Within HSE06 hybrid DFT, a near-interfacial C DB (three back bonds to Si) with added F in a stack of SiO2 on {0001}-oriented 4H-SiC (0.9 Å deep in 4H-SiC, interface 2, C-face (000-1) 4H-SiC/SiO2) (remark: one site in one model; the site was built around H, so may be tight; a lower structure may be missing; not checked against measurements) is found to have a F binding energy at fixed charge state q = 0 (free-atom reference, positive = bound) of 3.81 eV, an energy gained on binding a free F atom with the Fermi level at the top of the 4H-SiC valence band of 3.81 eV, a fluorine binding energy referenced to the isolated atom (Fermi energy at the center of the 4H-SiC bandgap, positive if favorable) of 3.81 eV and a binding energy with respect to free atomic fluorine for a Fermi level at the 4H-SiC conduction-band edge (positive means favourable) of 2.52 eV. the gas-phase reaction e + C2HCl3 → CCl2CH + Cl⁺ + 2e (parent molecule: trichloroethylene) was studied in ωB97M-V//ωB97X-D3(BJ), where its thermochemical reaction threshold ΔE(0 K) equals 17.06 eV.